Simulation summary

rhombohedral aluminum monotelluride (R3m, no. 160), at 3 GPa by r2SCAN+D3(BJ) -> volume strain εV -8.776 %
tetragonal Ag2CdSe4 (I4_1/a, no. 88), at 2 GPa by DFT-r2SCAN (remark: doubtful: the cell's symmetry or starting geometry may have kept it from a lower structure) -> volume strain εV -3.431 %